According to revPBE+D3(BJ), CaHBr [P4/nmm] (+2% biaxial strain in the (001) plane, other dimensions held) (remark: doubtful: it relaxed to a cell whose proportions differ from the given one's by over 8%) has a computed electronic band gap of 3.84 eV.

According to GGA-PBEsol, Mo3CrN4 [P-6m2] (ordering with P3m1 symmetry, 6% of pairs unlike) has a crystal density of 8.810 g cm⁻³, an average nearest-neighbor distance of 2.114 Å, a lattice constant a of 2.800 Å and a unit-cell edge length c of 21.98 Å.